| Formula | System | Method | Remark | Result |
|---|---|---|---|---|
| m-hafnium oxide | Nb substituting for Hf neighboring an O-site vacancy (Nb_Hf–V_O), charge 0, spin 1/2, on the O site with 4 Hf at a mean 2.20 Å, about C1 symmetry, nucleus: Hf with 6 O at 2.02 to 2.26 Å, 3.33 Å from the atom with the most spin | HSE06 | hardly checked against measurements for such a metal; the isotropic part lacks core polarization | ¹⁷⁷Hf A-tensor eigenvalue of smallest magnitude -11.4 MHz; intermediate-magnitude principal value of the ¹⁷⁷Hf hyperfine tensor -12.3 MHz; ¹⁷⁷Hf A-tensor eigenvalue of largest magnitude -15.5 MHz |
| the gas-phase dissociation SbCl2(OiPr)⁺ → SbCl(OiPr)⁺ + Cl | - | ωB97M-V//ωB97X-D3(BJ) | not checked against measurements; the ion is at best metastable | ΔE of dissociation at 0 K 1.50 eV |